r2SCAN+rVV10 gives a surface W atom (bonded to 10 W, and to Sn of the adsorbate; level with the adsorbate-free surface's top heavy atom) beside reacted Sn(NMe2)4 (split into C4H12N2Sn (on W) and 2 × C2H6N (on W)) on bare W(110) (coverage 0.88 per nm²) (remark: other products may be lower) a W-W bond length (min) of 2.69 angstrom, a longest W–W bond length of 3.28 angstrom and a W(surface)-Sn(adsorbate) bond distance of 2.67 angstrom.

LC-ωPBE-D3(BJ)/SMD//B3LYP-D4 predicts that the aqueous cleavage of the Ge-Si bond of Ge(OSiH3)(SiH3)2-SiH3 (a cluster model of SiGe under its native oxide) by F⁻ (associative pathway, 3 additional explicit waters, etchant concentration 1 mol/L) (remark: this method missed its lab check; ωB97M-V's barriers for Ge and SiGe are far above those from measured etch rates) has a ΔG‡ at 25 °C (maximum rise in G from the reactants or any prior minimum) of 162.9 kJ mol⁻¹ and a log₁₀(k$_{TST}$/s⁻¹) per bond (25 °C, [etchant] = 1 M) of -15.8.

RPBE gives the coincidence interface of Si-terminated CoSi2(111) with bcc Ta(110) (5:8 coincidence cell, rotation angle 24.7°, Ta strained by 0.5% and -1.5%) (remark: not checked against measurements; an idealized interface) a work of separation on the CoSi$_2$ side of the interface, with the CoSi$_2$ interfacial layer left behind of 2.37 J/m^2.

r2SCAN+rVV10 predicts that the reaction [C6H17N2Si]* + Ru(cymene)(chd) → [C6H17N2Si]Ru(cymene)* + chd (Ru(cymene)(chd) = (1,3-cyclohexadiene)(p-cymene)ruthenium) at a full inhibitor layer of bis(dimethylamino)dimethylsilane (bound by SiMe2(NMe2)2 → SiC6H17N2* + ½ H2; 1.9 per nm²) on clean Ru(0001) (1.57 nm² supercell) (remark: not checked against measurements) has a net reaction energy with reactants and products at infinite separation of 2.69 eV.

LAK on r2SCAN geometries gives an O atom (bonded to 1 In and 2 Zn at 1.89 to 2.12 Å) in amorphous In-Ga-Zn oxide (In:Ga:Zn = 2:2:1) (defect-free, quenched sample 2) (remark: such values missed their lab check; a learned potential made the glass) a nuclear quadrupole coupling constant C_Q of ¹⁷O of 4.35 MHz.

RPBE//rev-vdW-DF2 gives Ni(acac)2 adsorbed on Si-terminated NiSi2(111) (acac: acetylacetonate) (remark: the same calculation in rev-vdW-DF2 missed its lab check) an adsorption energy ΔE$_{ads}$ (exothermic negative) of 0.11 eV and a formation energy relative to Ni(s), CH$_4$(g), H$_2$O(g) and H$_2$(g) of 12.96 eV.

LC-ωPBE-D3(BJ)/SMD//B3LYP-D4 gives the aqueous cleavage of the Si-O bond of Si(OH)F2-OSiH3 (a cluster model of SiO2) by water (helped by NH4⁺) (associative pathway, 3 additional explicit waters, etchant concentration 1 mol/L) (remark: this method missed its lab check; in ωB97M-V/SMD it lies below a neighboring minimum, so is no barrier from that side) a Gibbs free energy of the second transition state (H transfer) relative to the separated reactants at 25 °C of 33.7 kJ mol⁻¹, a free energy of the H-transfer transition state TS3 relative to the isolated reactants at 25 °C of 45.2 kJ mol⁻¹ and a ΔG(TS4) vs. separated reactants (Si–O cleavage, 25 °C) of 50.7 kJ mol⁻¹.

ωB97M-V//r2SCAN+rVV10 gives AlCl3 on GaN(0001) with the top Ga atoms 75% NH2- and 25% NH3-covered (coverage 0.95 per nm², intact) (remark: not checked against measurements; the slab has an unscreened polarization field) an energy of adsorption from half an isolated Al$_2$Cl$_6$ molecule of -1.19 eV.

ωB97M-V//ωB97X-D3(BJ) gives gaseous ZrCl(OEt) (name: chloro(ethoxo)zirconium) (remark: a ground state's spin is unsure; not a one-electron transition, so may not be a spectrum's first strong band) an energy of the relaxed cation relative to the cation at the neutral geometry of -0.32 eV.

transition-state theory on HSE06-D3(BJ)//r2SCAN+rVV10 predicts that the reaction C6H11O* + H2O → C6H12O + OH* at a full inhibitor layer of 3-hexyne (bound by hexyne + H* → C6H11*; 3.0 per nm²) on hydroxylated monoclinic ZrO2(-111), with 4.5 bridging OH per nm² (1.33 nm² cell, gas at 10 Pa) (remark: r2SCAN+rVV10 missed its lab check on layers' densities and losses; the top comes before the co-reactant splits) has a lg(r$_{net}$ / s⁻¹) per site, competing pathways excluded, T = 150 °C of -6.2, a lg(r$_{net}$ / s⁻¹) per site, competing pathways excluded, T = 250 °C of -4.2, a lg(r$_{net}$ / s⁻¹) per site, competing pathways excluded, T = 350 °C of -3.4 and a lg(r$_{net}$ / s⁻¹) per site, competing pathways excluded, T = 450 °C of -2.8.

rev-vdW-DF2 predicts that the reaction Ir(C2H4)2(acac)(g) + 16 H2O(g) → Ir(s) + 9 CO2(g) + 47/2 H2(g) (acac: acetylacetonate) (remark: this method missed its lab check, putting depositions too far uphill) has an electronic reaction energy ΔE$_r$ of 7.33 eV, a Δ$_r$G at 200 °C, p$_i$ = 1 bar for every gas of -4.93 eV, a Δ$_r$G at 300 °C, p$_i$ = 1 bar for every gas of -6.60 eV and a Δ$_r$G at 400 °C, p$_i$ = 1 bar for every gas of -8.34 eV.

r2SCAN+rVV10 gives the reaction P-O + H2 → P-H + H-O of one molecule with one P-O bond in borophosphosilicate glass with three B and two P to 14 Si (modelled as Si28B6P4O75) (at one 1.57 Å bond picked as typical, with the attacked P bonded to 4 O, and the leaving O to 1 P and 1 Si at an angle of 128° to the bond, at the transition state) (remark: the glass is a bond-switching model; the highest of 2 saddles; the H passes by way of another atom; a higher saddle may lie on the way) a Bader atomic charge Q of the attacked phosphorus centre of 3.66 e, an AIM charge on the departing oxygen atom of -1.59 e, a Bader charge of the molecule's attacking hydrogen of -0.43 e and a q$_{Bader}$(transferred H) of 0.46 e.

r2SCAN-D4//ωB97X-D3(BJ) gives the I⁻ + InHI⁺ ion-pair channel of gas-phase InHI$_2$ under electron impact (remark: not checked against measurements) a thermodynamic threshold (T = 0 K) of 6.91 eV.

HISS predicts that interstitial C in α-quartz SiO2 (P3221) (net spin 1 μB at charge +1 and 0 μB at charge 0) (remark: one charge is never the lowest (negative U); the same atoms are lower as another defect; such barriers missed their lab check, and real ones can be far lower) has a ΔE$_b$ for hole capture, q = 0 (classical, from potential energy curves along the configuration coordinate) of 0.85 eV and a Marcus activation energy for hole capture by the defect in charge state 0 of 0.62 eV.

optB88-vdW//rev-vdW-DF2 predicts that the reaction Al(CH3)3F* → Al(CH3)2F* + CH3* on Al/Ir-terminated IrAl(110) (remark: this method puts whole depositions too far uphill) has a ΔE$_{rxn}$ (species adsorbed separately) of -0.55 eV.

DFT-HSE06 gives oxygen vacancy near the a-Al$_2$O$_3$/a-InGa$_3$Zn$_2$O$_8$ interface (at a depth of 0.3 Å in amorphous InGa$_3$Zn$_2$O$_8$ from interface 1, with 1 Al, 1 Ga and 1 Zn nearest neighbors) (remark: one site in one model; a metastable level; the glass itself may hold the carrier; not converged with the cell's size; this method missed its lab check; includes rebonding) a vertical transition level relative to the a-InGa$_3$Zn$_2$O$_8$ valence band maximum, q = +1 → 0 of 3.36 eV, an E(q = 0, geometry of q = +1) − E(q = 0, relaxed geometry) of 1.23 eV, a vertical transition level relative to the a-InGa$_3$Zn$_2$O$_8$ valence band maximum, q = 0 → +1 of 0.64 eV, an E(q = +1, geometry of q = 0) − E(q = +1, relaxed geometry) of 1.49 eV and a mass-weighted structural difference between the equilibrium geometries in charge states +1 and 0 of 17.8 amu^½ Å.

PBEsol + Landauer transport gives interstitial O at the Σ7 (321)[-111] symmetric tilt grain boundary in CsCl-type RuAl (3.0 solute atoms per nm²) (remark: the same calculation in r2SCAN missed its lab check on pure metals' clean boundaries; may not be converged) an additional specific resistance due to the solute of 0.030 fΩ m², an area-normalized resistance of 1.10 fΩ m², a mean reflection coefficient for electrons of 60.0 % and an area-normalised Landauer conductance, G/A of 0.5472 ×10¹⁵ S/m².

PBE0-D3(BJ) gives the gas-phase reaction YCp3(thf) → YCp3 + THF (thf: tetrahydrofuran) (remark: not checked against measurements) a bond dissociation enthalpy (BDE) at 298 K of 57.3 kJ mol⁻¹ and an entropy of reaction at 298 K and 1 bar of 170 J/(mol K).

r2SCAN+rVV10//rev-vdW-DF2 predicts that the decomposition of surface-bound MoOF$_3$ to surface-bound MoOF$_2$ and F on Mo(110) with 10.7 coadsorbed O atoms per nm² (surface cell area 1.12 nm²) (remark: the same calculation in rev-vdW-DF2 missed its lab check on clean surfaces' barriers; the layer has a lower arrangement that the search missed; the layer rearranges into a higher form than its reference, and a lower one may exist; the clean surface was searched harder than the layer) has a transition-state energy relative to that on the clean surface, both referenced to the gas phase of 1.98 eV.

rev-vdW-DF2//r2SCAN+rVV10 predicts that the reaction 1/2 F2(g) → F(surface) on initially clean Al(111) after adsorption of 4.8 F atoms per nm² (0.83 nm² surface cell) (remark: r2SCAN+rVV10 missed its lab check; a rebuilt layer, which a real surface needn't reach) has an avg. reaction energy, zero to current coverage of -4.38 eV and an average reaction energy from 3.6 per nm² to this coverage of -4.80 eV.

r2SCAN+rVV10 predicts that the etch step (*N)2SiF2 + H2(g) → (*N)SiHF2 + *NH (H2 breaking the Si-N back bond; once the site has reacted with 1 HF; the site also has a dative bond to *NH2) on β-Si$_3$N$_4$(0001) terminated with 6.0 NH$_2$/nm² and 6.0 NH/nm² (1.50 nm² surface cell) (remark: not checked against measurements; other bonds change too) has a reaction energy referenced to the separated reactants of 0.00 eV and a ΔE$_{rxn}$ (separated reactants → product, most favourable site found) of -0.02 eV.

r2SCAN + SOC predicts that La$_4$C$_2$Cl$_5$ (Immm) (r2SCAN-optimized geometry with lattice parameters a < b < c) (remark: without dispersion, so weakly bound layers or chains may lie too far apart) has an areal ballistic conductance for transport normal to the (001) plane of 0.0106 ×10¹⁵ S/m², an areal ballistic conductance for transport normal to the (100) plane of 0.213 ×10¹⁵ S/m², an areal ballistic conductance for transport normal to the (010) plane of 0.0629 ×10¹⁵ S/m², an areal ballistic conductance for transport normal to the (110) plane of 0.191 ×10¹⁵ S/m², an areal ballistic conductance for transport normal to the (101) plane of 0.208 ×10¹⁵ S/m² and an areal ballistic conductance for transport normal to the (011) plane of 0.0574 ×10¹⁵ S/m².

ωB97M-V/SMD//B3LYP-D4 gives the NH$_3$-assisted hydrolysis of the Si–Si bond in the silicon cluster model SiH$_2$(SiH$_3$)-SiH$_3$ in aqueous solution (associative pathway, 3 additional explicit waters, etchant concentration 1 mol/L) (remark: this method missed its lab check) a ΔG‡ at 25 °C (maximum rise in G from the reactants or any prior minimum) of 85.0 kJ mol⁻¹, a log₁₀(k$_{TST}$/s⁻¹) per bond (25 °C, [etchant] = 1 M) of -2.1 and a log10 k$_{Eyring}$ (second order, per bond, k in L mol⁻¹ s⁻¹, dilute limit, 25 °C) of -2.1.

one-shot HSE06 on r2SCAN+rVV10 orbitals and geometries predicts that a slab model of the orthorhombic Pca21 HfO$_2$ (001) surface (free-standing, 8 cation layers) (c is the polar axis, 2 O per 26 Å² exchanged for F on each surface (2 F per O), faces assigned from the as-cleaved polarization) (remark: not checked against measurements; the film left that phase as it relaxed, and what it became depends on the search; the k-mesh can miss a band edge) has a surface ionization energy at the positive end of the polarization of 8.50 eV, an ionization energy (IE) at the face with negative polarization charge of 8.50 eV, an E$_{ea}$ (positively polarised face) of 2.68 eV, a χ (P⁻ surface) of 2.68 eV and a calculated band gap (counting any surface states) of 5.82 eV.

r2SCAN+rVV10 predicts that single Li atom on suspended single-layer GaS with one V_S in the top face (at the saddle point for penetration through the sheet) has a height relative to the layer mid-plane (negative below) of -1.58 angstrom, a Li Bader charge of 0.85 e, a Hirshfeld magnetic moment of Li of 0.01 μB, a net magnetic moment (spin) of 1 μB, a shortest Li–S distance d$_{min}$ of 2.21 angstrom and a shortest Li–Ga distance d$_{min}$ of 2.33 angstrom.

DFT-r2SCAN gives an O atom (bonded to 1 In and 2 Zn; 2.89 Å from the defect) at an O vacancy holding two H (charge +2; as one H on metal and a hydroxyl; the missing O was bonded to 4 In; nearest metals In at 2.0 Å, In at 2.1 Å, In at 2.4 Å, In at 2.6 Å and In at 3.5 Å) in amorphous indium zinc oxide with an atomic In:Zn ratio of 1:1 (remark: not checked against measurements; a learned potential made the glass; without the cell's charged background, about 0.2 eV higher per unit of positive charge; with the core hole its sign may differ) an initial-state contribution to the O 1s binding energy shift from the average over O atoms in the defect-free film of -0.44 eV and an initial-state O 1s core-level shift (CLS) from the same atom's binding energy in the pristine structure of 0.07 eV.

DD-PBE0 on HSE06 geometries gives a silicon-site vacancy in 4H-carborundum (4H crystal, hexagonal (h) silicon lattice site, Q = -1, electron spin 3/2, roughly C3v defect geometry) a net unpaired spin on all carbon atoms combined of 2.83 electrons and a net unpaired spin on all silicon atoms combined of 0.17 electrons.

RPBE on r2SCAN+rVV10 geometries gives a single Ru atom on free-standing graphene with a V_C monovacancy, 2% biaxial tensile strain (remark: not checked against measurements; leaving the opening costs more) a permeation barrier across the sheet, referenced to the landing site of 3.56 eV.

DFT-r2SCAN predicts that an O atom (bonded to 2 Ga and 1 Zn; 3.11 Å from the defect) at interstitial H (charge -1; as H on metal; nearest metals Zn at 1.6 Å, Zn at 1.8 Å, In at 2.9 Å, Zn at 3.0 Å and In at 3.3 Å) in amorphous mixed oxide of indium, gallium and zinc in the atomic proportions 1:1:4 (remark: such values missed their lab check; a learned potential made the glass; usually not the lowest form at this charge) has a nuclear quadrupole coupling constant C_Q of ¹⁷O of 4.79 MHz and an asymmetry parameter of the nuclear quadrupole interaction of 0.07.

DFT (LDA) predicts that silicon-doped Hf$_{0.5}$Zr$_{0.5}$O$_2$ in the polar Pca2_1 phase, Si on 6.25% of cation sites ((001) film, -2% biaxial strain, Hf$_{15}$Zr$_{15}$Si$_2$O$_{64}$ SQS cell, single domain, axis 1 = long axis, axis 3 ∥ P (fluorite reference)) (remark: not checked against measurements) has an elastic stiffness constant C$_{44}$ of 86 GPa, an elastic stiffness constant C$_{55}$ of 81 GPa and an elastic stiffness constant C$_{66}$ of 131 GPa.

DFT-PBEsol gives Bi6 cluster on Ta(110) (most stable configuration found, no reaction with the surface) (remark: the same calculation in r2SCAN+rVV10 missed its lab check; a larger cell may hold a lower, longer shape) an average adatom–adatom binding energy per atom of the cluster, isolated-adatom reference (positive = attractive) of 0.05 eV, a detachment energy of one atom to an isolated adatom of -0.05 eV, a per-atom atomisation energy of the adsorbed cluster into gas-phase atoms, leaving the clean slab of 4.46 eV, an energy cost of dividing into two surface-bound clusters with 4 and 2 atoms of -0.17 eV and an energy cost of dividing into two surface-bound clusters with 3 and 3 atoms of -0.21 eV.

B3LYP-D4/C-PCM gives the transition state in the aqueous cleavage of the In-O bond of InF2(H2O)-OIn(OH)2(H2O) (a cluster model of In2O3) by water (3 further explicit waters, in pure water, hydrolysis; at this point: In-O breaks) a distance between the central In and the leaving O of 3.045 angstrom and an imag. freq. (abs. value) of 95 cm-1.